Crystal; Symmetry; Method; Result
SrCa10Ag3; Fm-3m; r²SCAN; "Ag 4d PDOS per atom integrated over occupied states 9.9; barycentre of the filled part of the Ag 4d band referenced to the Fermi energy -5.16 eV"
RhIn2; P4/mmm; r²SCAN; bulk modulus 109 GPa